optB88-vdW//rev-vdW-DF2 gives the reaction Ru(acac)3* + O* → Ru(acac)2* + CH3C(O)2CHC(CH3)O* on Ru(0001) (acac: acetylacetonate) (remark: the same calculation in rev-vdW-DF2 missed its lab check; an adsorbed state has a lower form, perhaps behind a barrier; the saddle is only one stage's, and another may be higher; a lower minimum lies just before the saddle; DFT didn't follow the whole path) an activation energy E<sub>a</sub> (reference: reactants adsorbed separately) of 0.99 eV.
optB88-vdW//rev-vdW-DF2 predicts that Mo(OH)(ad) + H(ad) → Mo(ad) + H<sub>2</sub>O(ad) on Mo(111) (remark: the same calculation in rev-vdW-DF2 missed its lab check; the saddle is only one stage's, and another may be higher; DFT didn't follow the whole path) has an activation energy E<sub>a</sub> (reference: reactants adsorbed separately) of 1.90 eV.
RPBE//rev-vdW-DF2 gives the reaction Rh(Me-amd)* + H* → Rh* + HMe-amd* on Rh(111) (HMe-amd: N,N'-dimethylacetamidine, Me-amd: N,N'-dimethylacetamidinate) (remark: the saddle is only one stage's, and another may be higher; DFT didn't follow the whole path) an activation energy E<sub>a</sub> (reference: reactants adsorbed separately) of 0.53 eV.